Q: What does HSE06 ΔSCF on r²SCAN+rVV10 geometries give for an O atom (in C2H6O2Si; bonded to C and Si; accepting an H bond from O; one of 2 alike) of the adsorbed product of the step O-Si(nPr)(OMe)2* + H → O-Si(OMe)2* + C3H8 (earlier: Si(nPr)(OMe)3 binds at O-H and loses OMe as MeOH) on hydroxylated α-cristobalite SiO2(101) (single silanols, 4.9 OH/nm²) (coverage 0.61 per nm²) (remark: not checked against measurements; the product may have lower forms)?
A: The core-level O 1s binding-energy shift (relative to O bonded to C and Si in gaseous Si(nPr)(OMe)3) is 0.64 eV.

Task: estimate the LAK ΔSCF on r²SCAN geometries result for a hydroxyl's O at an O vacancy holding two H (charge +2) in amorphous 1:1:4 indium-gallium-zinc oxide (remark: a learned potential made the glass; without the cell's charged background, about 0.2 eV higher per unit of positive charge).
Answer: core-level O 1s binding-energy shift (relative to its element's mean in the defect-free film, mean over 4 sites) 1.57 eV, core-level O 1s binding-energy shift (relative to its element's mean in the defect-free film, lowest of 4 sites) 0.99 eV and core-level O 1s binding-energy shift (relative to its element's mean in the defect-free film, highest of 4 sites) 1.88 eV